| crystal | space group | theory | result |
|---|---|---|---|
| Ca2ScNbO6 | C2/m, monoclinic | r²SCAN | hole eff. mass (c direction) 1.5 mₑ; hole effective mass along [010] 1.7 mₑ; effective mass of holes normal to the (100) plane 17 mₑ |
| AlRuF6 | R-3, rhombohedral | r²SCAN | hole effective mass in the ab plane 27 mₑ; hole eff. mass (c direction) 31 mₑ |
| BiMgF5 | Immm, orthorhombic | r²SCAN | effective hole mass parallel to a 0.98 mₑ |
| C17H11NO | Pc | r²SCAN+rVV10 | effective hole mass parallel to a 1.4 mₑ; hole effective mass along [010] 17 mₑ; hole eff. mass (c direction) 35 mₑ |
| SrLa3VO8 | Cmcm, orthorhombic | r²SCAN | effective hole mass parallel to a 1.0 mₑ; hole eff. mass (c direction) 6.8 mₑ |
| KRuIO6 | P312, trigonal | r²SCAN | hole effective mass in the ab plane 1.0 mₑ; hole eff. mass (c direction) 26 mₑ |
| Cs2CePmS4 | P2/m, monoclinic | r²SCAN+rVV10 | hole effective mass along [010] 22 mₑ |
| CuNb2O6 (copper niobate) | C2, monoclinic | r²SCAN | hole effective mass mh* normal to the (001) plane 4.4 mₑ; hole effective mass along [010] 11 mₑ |
| CuTc2O8 | P-1, triclinic | r²SCAN+rVV10 | hole effective mass along a direction 19° from [01−1] 5.8 mₑ; hole effective mass along a direction 24° from [111] 40 mₑ |
| Tl2O (thallium(I) oxide) | R-3m, rhombohedral | r²SCAN+rVV10 | hole effective mass in the ab plane 0.53 mₑ; hole eff. mass (c direction) 0.27 mₑ |
| K2Li2HfSe4 | C2/m, monoclinic | r²SCAN | hole effective mass along [010] 0.30 mₑ; hole effective mass mh* at 2° from [100] 1.5 mₑ; hole effective mass at 2 degrees from the direction perpendicular to the ab plane 39 mₑ |
| Hg(NH2)Cl (ammoniated mercury) | Pmma, orthorhombic | r²SCAN+rVV10 | hole effective mass along [010] 0.98 mₑ; effective hole mass parallel to a 1.0 mₑ; hole eff. mass (c direction) 1.3 mₑ |